* Ti3MoNi2 (P4/mmm): EAM (force field) (remark: doubtful: it relaxed to a cell whose proportions differ from the given one's by over 8%) atomic volume 15.1 Å^3/atom
* Sc₄Si₂N (No. 139): MACE-MPA-0 (machine-learned potential) atomic volume 17.6 Å^3/atom